Calculated properties

Task: estimate the SevenNet-0+D3(BJ) (machine-learned potential) result for Rb2HOCl (P21/m).
Answer: ΔE_f -1.71 eV per atom

Q: What does r²SCAN give for HfIrSn (F-43m)?
A: The ΔE_f is -0.79 eV per atom.

Task: estimate the HSE06 result for SnGeBi4Te8 (P2/m) (remark: doubtful: it includes the strain energy of another functional's geometry).
Answer: ΔE_f -0.22 eV per atom

Q: What does HSE06 give for Hf2CS (R3m)?
A: The ΔE_f is -1.46 eV per atom.